r²SCAN predicts that an In atom (bonded to 5 O and 1 H; to 6 O without the defect; 1.88 Å from the defect) at an O vacancy holding one H (charge -1; as H on metal; the missing O was bonded to 3 In and 1 Zn; nearest metals Zn at 1.9 Å, In at 2.2 Å, In at 2.6 Å, In at 3.1 Å and Zn at 3.7 Å) in a-InGaZnO (In:Ga:Zn = 1:1:2) (remark: not checked against measurements; a learned potential made the glass; metals trap two of the electrons, and in HSE06 such forms are almost never as stable as charge +1; includes a lasting rearrangement of the glass; without the cell's charged background, about 0.2 eV higher per unit of positive charge; with the core hole its sign may differ) has an initial-state In 1s binding energy relative to the average for indium in the defect-free film of 0.36 eV and a defect-induced initial-state shift in the In 1s binding energy of the same atom of 0.12 eV. r²SCAN gives an In atom (bonded to 5 O; 3.83 Å from the defect) at an O vacancy (charge 0; the missing O was bonded to 3 In and 1 Ga; nearest metals In at 2.1 Å, In at 2.1 Å, Ga at 2.2 Å, In at 2.4 Å and In at 2.6 Å) in amorphous In-Ga-Zn oxide (In:Ga:Zn = 3:1:1) (remark: not checked against measurements; a learned potential made the glass; it may ionize in a larger cell; with the core hole its sign may differ) an initial-state In 1s binding energy relative to the average for indium in the defect-free film of 0.25 eV and a defect-induced initial-state shift in the In 1s binding energy of the same atom of 0.16 eV. r²SCAN gives an In atom (bonded to 4 O; to 5 O without the defect; 2.51 Å from the defect) at an O vacancy holding one H (charge +1; as H on metal; the missing O was bonded to 3 In and 1 Ga; nearest metals Ga at 1.9 Å, In at 2.5 Å, In at 2.5 Å, In at 2.6 Å and Ga at 3.3 Å) in underdense amorphous InGaZnO₄ of density 5.53 g/cm³ (remark: not checked against measurements; a learned potential made the glass; without the cell's charged background, about 0.2 eV higher per unit of positive charge; with the core hole its sign may differ) an initial-state In 1s binding energy relative to the average for indium in the defect-free film of 0.17 eV and a defect-induced initial-state shift in the In 1s binding energy of the same atom of 0.31 eV. r²SCAN gives an In atom (with a share of the trapped electrons; neighbours O at 2.08, 2.12, 2.22 and 2.33 Å; nearest metal In at 2.79 Å; 2.96 Å from the defect) at interstitial H (charge -1; as a hydroxyl; nearest metals Zn at 2.4 Å, Zn at 2.5 Å, Zn at 2.6 Å, Zn at 2.6 Å and Zn at 2.7 Å) in amorphous indium-zinc oxide (1:3 In:Zn) (remark: not checked against measurements; a learned potential made the glass; it may ionize in a larger cell; metals trap two of the electrons, and in HSE06 such forms are almost never as stable as charge +1; without the cell's charged background, about 0.2 eV higher per unit of positive charge; with the core hole its sign may differ) an initial-state In 1s binding energy relative to the average for indium in the defect-free film of 0.38 eV and a defect-induced initial-state shift in the In 1s binding energy of the same atom of 0.09 eV.